DFT results

Formula	System	Theory	Quadrupole coupling eQVzz/h of ⁶⁹Ga [MHz]	Net spin on the atom (in its Voronoi cell) [electrons]
alpha-GaN	defect pair of substitutional Sn on the Ga site and substitutional Mn on the Ga site, charge +1, spin 2, about C1 symmetry, nucleus: Ga with 4 N at 1.92 to 1.96 Å, 3.26 Å from the atom with the most spin	PBEsol on HSE06 geometries	10.0	0.017